compound & symmetry & system & method & remark & formation energy [eV] \\
\hline
HfZrO$_{4}$ (hafnium zirconium oxide) & I4$_{1}$/a, #88 & neutral zirconium-site vacancy (VZr), 24-atom cell, from the pure elements & SevenNet-0+D3(BJ) (machine-learned potential) & - & 15.62 \\
BaPdP (barium palladium phosphide) & P$\bar{6}$m2, #187 & neutral phosphorus-site vacancy (VP), 24-atom cell, from the pure elements & PBEsol & doubtful & 2.41 \\
Y$_{6}$RuO$_{12}$ (yttrium ruthenium oxide) & R$\bar{3}$, #148 & neutral hydrogen at an interstitial site ($\mathrm{H_{i}}$), 38-atom cell, from the pure elements & r2SCAN & - & -1.62 \\
AgZnGaSe3 & Cm & neutral Ga-on-Ag antisite, 36-atom cell, from the pure elements & r2SCAN & - & 0.93 \\
InGa$_{4}$NAs$_{4}$ & Cm, #8 & neutral arsenic-site vacancy (VAs) (site 4 of 4), 30-atom cell, from the pure elements & LDA & doubtful: it includes the strain energy of another functional's geometry & 2.60 \\
ZrPd2Si2 & Cmc21 & neutral Zr vacancy, 30-atom cell, from the pure elements & optB88-vdW & doubtful: it includes the strain energy of another functional's geometry & 3.02 \\
CoAl$_{5}$ intermetallic & P3m1, #156 & neutral aluminum-site vacancy (VAl) (site 2 of 10), 48-atom cell, Co-rich & GAM & doubtful: it includes the strain energy of another functional's geometry & 3.04 \\
Ti$_{5}$NbCN$_{5}$ & P3m1, #156 & neutral carbon antisite on the nitrogen site (CN) (site 1 of 5), 48-atom cell, from the pure elements & PET-MAD-S 1.6 (machine-learned potential) & - & 1.64 \\
Nb$_{6}$WAl intermetallic & Pm$\bar{3}$, #200 & neutral tungsten-site vacancy (VW), 32-atom cell, from the pure elements & r²SCAN+D3(BJ) & - & 3.19 \\
Mg$_{2}$LaAg intermetallic & F$\bar{4}$3m, #216 & neutral magnesium antisite on the lanthanum site (MgLa), 64-atom cell, from the pure elements & LDA & doubtful: it includes the strain energy of another functional's geometry & 1.41 \\
Pt$_{5}$CuP (platinum copper phosphide) & P4/mmm, #123 & neutral copper antisite on the platinum site (CuPt) (11-fold site), 28-atom cell, from the pure elements & HSE06 & doubtful: it includes the strain energy of another functional's geometry & 0.04 \\
VNi$_{2}$Al$_{3}$ intermetallic & P4/mmm, #123 & neutral nitrogen at an interstitial site ($\mathrm{N_{i}}$), 24-atom cell, from the pure elements & PBEsol & doubtful: two programs disagree under PBEsol & -1.96 \\